Computed values

DFT (PBEsol) run on Rh in Fm-3m, #225, interstitial B at the dislocation whose line lies at 60° to its 1/2⟨110⟩ Burgers vector, 1/2⟨110⟩(111) slip system, dislocation line along ⟨110⟩, one defect every 8.0 Å along the dislocation finished: distance between B and its closest neighboring atom in the bulk = 2.02 Å, net charge on the boron atom from Löwdin population analysis, in the bulk = -0.69 e
DFT (PBEsol) run on Cu in Fm-3m, interstitial B at the 1/2⟨110⟩ 60° dislocation, Burgers vector 1/2⟨110⟩, line along ⟨110⟩, glide plane (111), one defect per 7.6 Å of line finished: distance between B and its closest neighboring atom in the bulk = 1.93 Å, net charge on the boron atom from Löwdin population analysis, in the bulk = -1.52 e
DFT (r2SCAN) run on Ge in Fd-3m, B on Ge's site at the 90° Shockley partial, Burgers vector 1/6⟨112⟩, line along ⟨110⟩, glide plane (111), core structure: glide set, with the double-period reconstruction, one defect per 16.1 Å of line finished: nearest-neighbour distance of B in the bulk, charge state -1 = 2.15 Å, Lowdin charge of B, bulk defect in charge state -1 = -0.58 e
DFT (r2SCAN) run on Si in Fd-3m, #227, boron interstitial at the extrinsic Frank partial, Burgers vector 1/3⟨111⟩, line along ⟨110⟩, fault plane (111), core structure: 5/7 ring, with every atom fourfold, one defect per 15.4 Å of line finished: nearest-neighbour distance of B in the bulk, charge state +1 = 2.02 Å, Lowdin charge of B, bulk defect in charge state +1 = -0.68 e
DFT (PBEsol) run on Ir in Fm-3m, #225, interstitial B at the dislocation whose line lies at 60° to its 1/2⟨110⟩ Burgers vector, 1/2⟨110⟩(111) slip system, dislocation line along ⟨110⟩, one defect every 8.1 Å along the dislocation finished: nearest-neighbor distance of B at the dislocation core = 2.06 Å, net charge of B at the dislocation core from Löwdin population analysis = -0.84 e, distance of the lowest-energy site from the dislocation core centre = 3.3 Å, excess Voronoi cell volume at its preferred segregation site in the solute-free core = 5.5 %
DFT (PBEsol) run on Al in Fm-3m, #225, B interstitial at the 1/2⟨110⟩ edge dislocation, 1/2⟨110⟩(111) slip system, dislocation line along ⟨112⟩, one defect every 9.8 Å along the dislocation finished: nearest-neighbor distance of B at the dislocation core = 2.14 Å, net charge of B at the dislocation core from Löwdin population analysis = -0.94 e, distance of the lowest-energy site from the dislocation core centre = 0.7 Å, excess Voronoi cell volume at its preferred segregation site in the solute-free core = 3.0 %
RPBE run on Co in P6_3/mmc, #194, B in an interstitial site at an edge ⟨a⟩ dislocation on the basal plane, Burgers vector b = 1/3⟨11-20⟩, dislocation line ∥ ⟨1-100⟩, glide plane (0001), defect spacing along the line 8.7 Å finished: nearest-neighbor distance of B at the dislocation core = 1.92 Å, net charge of B at the dislocation core from Löwdin population analysis = -1.17 e, Hirshfeld moment on the B atom at the dislocation core = 0.10 μB, distance of the lowest-energy site from the dislocation core centre = 3.1 Å, excess Voronoi cell volume at its preferred segregation site in the solute-free core = 2.1 %